Computed values

α-GaN, N vacancy complexed with Li incorporated on the Ga sublattice, charge 0, spin 1/2, about Cs symmetry, nucleus: Ga with 4 N at 1.93 to 1.98 Å, 6.21 Å from the atom with the most spin by PBEsol on HSE06 geometries (remark: this charge is never the stable one) => nuclear quadrupole coupling constant (NQCC) of gallium-69 9.19 MHz, local spin population from Voronoi analysis 0.004 electrons